Calculated properties

formula; space group; system; method; remark; result
tantalum; Im-3m, #229; Ge_Ta at a ⟨100⟩-type edge dislocation, Burgers vector ⟨100⟩, line along ⟨011⟩, glide plane (011), one defect per 9.3 Å of line; GGA-PBEsol; the same calculation in r2SCAN missed its lab check; defect–dislocation interaction energy, with attraction counted as positive 1.84 eV
GaAs; F-43m; interstitial F at the As core of the Lomer edge dislocation, Burgers vector 1/2⟨110⟩, line along ⟨110⟩, glide plane (001), core structure: 5/7 ring, one defect per 16.0 Å of line; r²SCAN; "this method missed its lab check in Si; includes the potential of a charged line, which depends on the cell; the crystal between the cell's cores is strongly sheared"; "defect–dislocation interaction energy, attraction counted as positive, Fermi energy 0.24 eV above the valence band edge 1.38 eV; defect–dislocation interaction energy, attraction counted as positive, Fermi energy 0.37 eV above the valence band edge 1.38 eV"
niobium; Im-3m, #229; substitutional Os (Nb site) at the 1/2⟨111⟩ dislocation of screw character, Burgers vector 1/2⟨111⟩, line along ⟨111⟩, one defect per 8.5 Å of line; RPBE on PBEsol geometries; "the same calculation in r2SCAN missed its lab check in other metals; only the best place tried, as it's hardly bound or is repelled"; defect–dislocation interaction energy, with attraction counted as positive -0.05 eV
silicon; Fd-3m, #227; ruthenium replacing silicon at the Shockley partial of 90° character, Burgers vector 1/6⟨112⟩, line along ⟨110⟩, glide plane (111), core structure: glide set, with the single-period reconstruction, one defect per 15.4 Å of line; r²SCAN; this method missed its lab check; dislocation binding energy of the defect with charge 0, positive if attractive 0.61 eV
silicon carbide; F-43m, #216; B_C at the C core of the 90° Shockley partial dislocation, Burgers vector 1/6⟨112⟩, line along ⟨110⟩, glide plane (111), core structure: glide set, with the double-period reconstruction, one defect per 12.3 Å of line; dielectric-dependent r2SCAN hybrid on r2SCAN geometries; the same calculation in r2SCAN missed its lab check in Si; binding energy to the dislocation (positive = attractive) for a mid-gap Fermi level, charge state 0 at the core and -1 in the bulk 1.64 eV
Mo; Im-3m; Ta on Mo's site at the ⟨100⟩ edge dislocation, Burgers vector ⟨100⟩, line along ⟨011⟩, glide plane (011), one defect per 8.9 Å of line; r2SCAN on PBEsol geometries; this method missed its lab check in other metals; defect–dislocation interaction energy, with attraction counted as positive 0.24 eV
indium phosphide; F-43m, #216; Be_i at the P-terminated core of the 90° Shockley partial, Burgers vector 1/6⟨112⟩, line along ⟨110⟩, glide plane (111), core structure: glide set, with the double-period reconstruction, one defect per 16.7 Å of line; r²SCAN; this method missed its lab check in Si; "defect–dislocation interaction energy, attraction counted as positive, Fermi energy 0.49 eV above the valence band edge 1.23 eV; defect–dislocation interaction energy, attraction counted as positive, Fermi energy 1.03 eV above the valence band edge 3.36 eV"
C; Fd-3m; interstitial B at the Lomer edge dislocation, Burgers vector 1/2⟨110⟩, line along ⟨110⟩, glide plane (001), core structure: 5/7 ring, one defect per 10.1 Å of line; dielectric-dependent r2SCAN hybrid on r2SCAN geometries; "the same calculation in r2SCAN missed its lab check in Si; the crystal between the cell's cores is strongly sheared"; dislocation binding energy of the defect with charge -1, positive if attractive 7.81 eV
aluminum antimonide; F-43m, #216; S_Sb at the Al core of the 30° Shockley partial dislocation, Burgers vector 1/6⟨112⟩, line along ⟨110⟩, glide plane (111), core structure: glide set, with its core atoms paired along the line, one defect per 17.5 Å of line; HSE06 on r2SCAN geometries; "the same calculation in r2SCAN missed its lab check in Si; includes the potential of a charged line, which depends on the cell"; dislocation binding energy of the defect with charge +1, positive if attractive 0.61 eV
tungsten; Im-3m, #229; substitutional Au (W site) at the 1/2⟨111⟩ dislocation of edge character, Burgers vector 1/2⟨111⟩, line along ⟨112⟩, glide plane (110), one defect per 7.7 Å of line; r2SCAN on PBEsol geometries; this method missed its lab check; defect–dislocation interaction energy, with attraction counted as positive 1.56 eV
BAs; F-43m; Ge on As's site at the B core of the 30° Shockley partial, Burgers vector 1/6⟨112⟩, line along ⟨110⟩, glide plane (111), core structure: glide set, with its core atoms paired along the line, one defect per 13.5 Å of line; r²SCAN; "this method missed its lab check in Si; includes the potential of a charged line, which depends on the cell"; "defect–dislocation interaction energy, attraction counted as positive, Fermi energy 0.11 eV above the valence band edge 0.05 eV; defect–dislocation interaction energy, attraction counted as positive, Fermi energy 0.7 eV above the valence band edge -0.05 eV"
cobalt; P6₃/mmc, #194; interstitial cobalt at the basal-plane ⟨a⟩-type edge dislocation, Burgers vector 1/3⟨11-20⟩, line along ⟨1-100⟩, glide plane (0001), one defect per 8.7 Å of line; RPBE; "the same calculation in r2SCAN missed its lab check in other metals; may not be converged with the cell's size"; defect–dislocation interaction energy, with attraction counted as positive 2.44 eV
aluminum arsenide; F-43m, #216; Zn_Al at the Al core of the 30° Shockley partial dislocation, Burgers vector 1/6⟨112⟩, line along ⟨110⟩, glide plane (111), core structure: glide set, with its core atoms paired along the line, one defect per 16.1 Å of line; r²SCAN; "this method missed its lab check in Si; includes the potential of a charged line, which depends on the cell"; "binding energy to the dislocation (positive = attractive) for a mid-gap Fermi level, charge state +1 at the core and -1 in the bulk 0.68 eV; dislocation binding energy of the defect with charge -1, positive if attractive -0.03 eV"
aluminum; Fm-3m, #225; aluminum interstitial at the 60-degree dislocation with a 1/2⟨110⟩ Burgers vector, Burgers vector 1/2⟨110⟩, line along ⟨110⟩, glide plane (111), one defect per 8.5 Å of line; GGA-PBEsol; "the same calculation in r2SCAN missed its lab check; may not be converged with the cell's size"; defect–dislocation interaction energy, with attraction counted as positive 2.30 eV
gold; Fm-3m, #225; substitutional Zr (Au site) at the 1/2⟨110⟩ dislocation of edge character, Burgers vector 1/2⟨110⟩, line along ⟨112⟩, glide plane (111), one defect per 10.0 Å of line; RPBE on PBEsol geometries; the same calculation in r2SCAN missed its lab check in other metals; defect–dislocation interaction energy, with attraction counted as positive 0.06 eV
germanium; Fd-3m, #227; Fe substituting for Ge at the Lomer dislocation, Burgers vector 1/2⟨110⟩, line along ⟨110⟩, glide plane (001), core structure: 5/7 ring, one defect per 16.1 Å of line; r²SCAN; "this method missed its lab check in Si; may be much too strong, as the cell's other dislocations add to the shear; the clean dislocation would itself be charged; the crystal between the cell's cores is strongly sheared"; binding energy of the defect to the dislocation, positive for attraction, Fermi level 12% of the way from VBM to CBM, charge state -2 at the core vs -1 in the bulk 0.65 eV
gallium nitride; P6₃mc, #186; cadmium on the gallium sublattice at a threading edge dislocation with b = 1/3⟨11-20⟩, Burgers vector 1/3⟨11-20⟩, line along [0001], glide plane (1-100), core structure: 8 ring, one defect per 10.4 Å of line; HSE06 on r2SCAN geometries; "the same calculation in r2SCAN missed its lab check in Si; the clean core has a lower form, which was corrected for"; "defect–dislocation interaction energy, attraction counted as positive, Fermi energy 0.65 eV above the valence band edge 2.50 eV; defect–dislocation interaction energy, attraction counted as positive, Fermi energy 2.84 eV above the valence band edge 1.99 eV"
platinum; Fm-3m, #225; Pt monovacancy at a 1/2⟨110⟩ dislocation whose line makes an angle of 60° with its Burgers vector, Burgers vector 1/2⟨110⟩, line along ⟨110⟩, glide plane (111), one defect per 8.3 Å of line; r2SCAN on PBEsol geometries; this method missed its lab check in other metals; defect–dislocation interaction energy, with attraction counted as positive 0.08 eV
zinc telluride; F-43m, #216; S_Te at the Te core of the 30° Shockley partial dislocation, Burgers vector 1/6⟨112⟩, line along ⟨110⟩, glide plane (111), lowest core structure found, one defect per 17.3 Å of line; r²SCAN; this method missed its lab check in Si; "defect–dislocation interaction energy, attraction counted as positive, Fermi energy 0.44 eV above the valence band edge 0.39 eV; defect–dislocation interaction energy, attraction counted as positive, Fermi energy 1.64 eV above the valence band edge 0.30 eV"
gallium phosphide; F-43m, #216; Ni_i at the Ga-terminated core of the 30° Shockley partial, Burgers vector 1/6⟨112⟩, line along ⟨110⟩, glide plane (111), core structure: glide set, with its core atoms paired along the line, one defect per 15.4 Å of line; r²SCAN; this method missed its lab check in Si; "dislocation binding energy of the defect with charge 0, positive if attractive 0.61 eV; dislocation binding energy of the defect with charge +1, positive if attractive 0.72 eV"
aluminum phosphide; F-43m, #216; Cd_Al at the Al core of the 30° Shockley partial dislocation, Burgers vector 1/6⟨112⟩, line along ⟨110⟩, glide plane (111), core structure: glide set, with its core atoms paired along the line, one defect per 15.5 Å of line; r²SCAN; this method missed its lab check in Si; dislocation binding energy of the defect with charge 0, positive if attractive 1.37 eV